Simulation summary

WC run on cubic perovskite calcium stannate in Pm-3m finished: heat of formation = -2.17 eV per atom
DFT-PBE run on monoclinic CrNb3C2 in Cm (remark: doubtful: it includes the strain energy of another functional's geometry) finished: heat of formation = -0.32 eV per atom
DFT-PBE run on Ga4AlSbAs4 in R3m finished: heat of formation = -0.33 eV per atom
AM05 run on orthorhombic HgAuGe8 in C222 finished: heat of formation = 0.12 eV per atom
DFT (LDA) run on monoclinic ordered Ta1.5Nb0.5O5 in Pm finished: heat of formation = -3.20 eV per atom
DFT-PBEsol run on Cu3Au-type Pt3Ni (remark: doubtful: it includes the strain energy of another functional's geometry) finished: heat of formation = -0.04 eV per atom
MACE-MPA-0 (machine-learned potential) run on orthorhombic SnNi3 in Pmmn finished: heat of formation = -0.17 eV per atom [observed: SnNi3 (MgCd3 type, P63/mmc): formation enthalpy -24.6 kcal/mol (298 K)]
r2SCAN+D4 run on trigonal GaIn2N3 in P3m1 finished: heat of formation = -0.26 eV per atom
MACE-MPA-0 (machine-learned potential) run on monoclinic Hf2Si2SO7 in Cm finished: heat of formation = -2.95 eV per atom
PET-OMAD-S (machine-learned potential) run on tetragonal TiCa2GeAs4 in I-4 finished: heat of formation = -0.57 eV per atom
DFT-PBE run on trigonal AuIrRb4C4 in P-3m1 finished: heat of formation = 0.09 eV per atom
DFT-PBE run on rhombohedral TaLi7Se6 in R3 (remark: doubtful: it includes the strain energy of another functional's geometry) finished: heat of formation = -1.06 eV per atom
DFT-PBE run on trigonal NbYTe2 in P-3m1 finished: heat of formation = -0.67 eV per atom
DFT-r2SCAN run on tetragonal ordered Sr0.5Ca0.5SnO3 in P4/mmm (remark: doubtful: it includes the strain energy of another functional's geometry) finished: heat of formation = -2.46 eV per atom
DFT (LDA) run on MnTe in P63/mmc finished: heat of formation = -0.03 eV per atom [observed: formation enthalpy -26.2 kcal/mol (298 K, vaporisation measurements)]
DFT-PBE run on Zn4S3Se in P3m1 finished: heat of formation = -0.79 eV per atom